Computed values

crystal, space group, case, theory, remark, result
hexagonal GeSi5, P-6m2, -, DFT (r2SCAN), -, calculated largest energy gap near the Fermi level 0.578 eV; calculated electronic gap between occupied and empty levels 0.578 eV
monoclinic Mg4Pt2Ga3(100) surface, C2/m, 13.6 Å film, DFT (PBEsol), -, surface energy σ 1.00 J m⁻²
LaPtPdAl2, P4/nmm, "(100) surface, 8.7 Å film", r2SCAN+SOC, -, electron work function 3.86 eV
SrPdNiZn, R3m, "neutral Pd-on-Ni antisite, 32-atom cell", DFT (r2SCAN), -, mean density of states in a window of roughly ±0.4 eV centred on EF 0.465 states/eV per atom
tetragonal LaRhGa4Ge2, P4/mmm, -, DFT (r2SCAN), -, K0 93 GPa
β-Sr2SiO4, P21/c, "Ga substituting for Si, 1 in 4", DFT (r2SCAN), -, total spin magnetic moment of the cell 1 μB; largest local spin magnetic moment μ_spin 0.502 μB
MgLa7, Fm-3m, "neutral Mg-on-La antisite (next to 12 La), 32-atom cell", DFT (r2SCAN), -, average outward displacement of the defect's nearest neighbors 0.051 Å; largest host-atom relaxation distance 0.064 Å
monoclinic Ga6AlAs7, C2, -, DFT (r2SCAN), -, a 12.68 Å; lattice constant b 5.669 Å; unit-cell parameter c 8.963 Å
monoclinic AgCdAlTe3(010) surface, Cm, 8.9 Å film, hybrid DFT (HSE06), -, calculated VBM–CBM gap 2.39 eV
Ge3PO4F3, P1, -, hybrid DFT (HSE06), -, formation energy from the elements -1.94 eV atom⁻¹
trigonal Bi2SSeCl2, P3m1, "substitutional antimony on the bismuth site (next to 3 Cl and 3 Se), 1 in 8", MACE-MPA-0+D3(BJ) (machine-learned potential), -, substitution energy 0.56 eV
orthorhombic Sc2SiSe(010) surface, Cmcm, 10.4 Å film, r2SCAN+SOC, -, surface energy σ 0.31 J m⁻²
monoclinic GaAl2N3(010) surface, Cc, 14.1 Å film, r2SCAN+rVV10+SOC, doubtful: it includes the strain energy of another functional's geometry, surface energy σ 2.50 J m⁻²
orthorhombic ordered SnGe0.5Si1.5C, Pmm2, -, WC, -, calculated VBM–CBM gap 0.00 eV
PdNi, C2/m, -, MEAM (force field), -, volume 13.1 Å³/atom
Ti4AuAg, P4/mmm, "neutral Ti-on-Au antisite, 24-atom cell", DFT (r2SCAN), -, average outward displacement of the defect's nearest neighbors -0.008 Å; largest host-atom relaxation distance 0.034 Å
tetragonal ordered Cd0.2Hg0.8Se0.8Te0.2(100) surface, I-4m2, 6.6 Å film, DFT (r2SCAN), -, VBM depth below vacuum 5.24 eV
orthorhombic Cd2Hg4Zn6Te3Se9, Fmm2, -, DFT (PBEsol), -, formation energy from the elements -0.42 eV atom⁻¹
orthorhombic Ba2SiS4, Ama2, "neutral sulfur antisite on the silicon site, 28-atom cell", hybrid DFT (HSE06), -, calculated largest energy gap near the Fermi level 2.368 eV; calculated electronic gap between occupied and empty levels 2.368 eV
Nb2CSe2, -, 2D form, HISS, -, mean density of states in a window of roughly ±0.4 eV centred on EF 0.181 states/eV per atom
tetragonal Pt4Ni5(100) surface, I4/mmm, 3.9 Å film, SevenNet-0 (machine-learned potential), -, surface energy σ 2.17 J m⁻²
Hf2Zr2VN5, C2/m, -, PBEsol+DMFT, -, largest persistent d-electron local moment in the paramagnet 1.487 μB; highest instantaneous on-site magnetic moment of the d electrons 2.193 μB; quasiparticle mass renormalisation 2.889
orthorhombic Al2MnWO8, Cmmm, "substitutional cadmium on the aluminum site, 1 in 4", hybrid DFT (HSE06), -, calculated largest energy gap near the Fermi level 1.318 eV; calculated electronic gap between occupied and empty levels 0.000 eV; total spin magnetic moment of the cell 5 μB; largest local spin magnetic moment μ_spin 2.958 μB
monoclinic ordered In0.2Ga0.4Al0.4Sb(010) surface, Cm, 8.8 Å film, hybrid DFT (HSE06), -, mean nearest-neighbour (NN) spacing 2.668 Å; slab thickness between the outermost nuclei 7.435 Å; minimum interatomic distance 2.631 Å
tetragonal SrMgZnGa2, I-4m2, "substitutional lithium on the gallium site, 1 in 10", DFT (LDA), -, mean density of states in a window of roughly ±0.4 eV centred on EF 0.458 states/eV per atom
monoclinic Sr2In3Bi2, C2/m, -, DFT (PBEsol), -, a 11.60 Å; lattice constant b 5.225 Å; unit-cell parameter c 7.433 Å; density 7.151 g/cc; mean nearest-neighbour (NN) spacing 3.128 Å; conventional unit cell angle β 104.8 degrees
Ca2NiCu, R3m, "(11-20) surface, 6.1 Å film", DFT (r2SCAN), -, electron work function 3.27 eV
cubic PdNi7, Fm-3m, -, DFT (LDA), -, mean density of states in a window of roughly ±0.4 eV centred on EF 1.629 states/eV per atom; spin polarization near EF -57.52 %; largest local spin magnetic moment μ_spin 0.683 μB
HfTaTi2Se8, Cm, "sheet, 1 layer", HSE06+D3(BJ), -, electron work function 5.10 eV
orthorhombic SiS2(110) surface, Pna2_1, 13.9 Å film, GAM, -, calculated VBM–CBM gap 1.18 eV
Ca2Ir2In, -, "(100) film, about 10 Å thick (on the ordered crystal's own axes)", DFT (LDA), -, mean density of states in a window of roughly ±0.2 eV centred on EF 0.491 states/eV per atom
orthorhombic Rb2PtTe2(100) surface, Immm, 10.0 Å film, DFT (r2SCAN), doubtful, electron work function 3.31 eV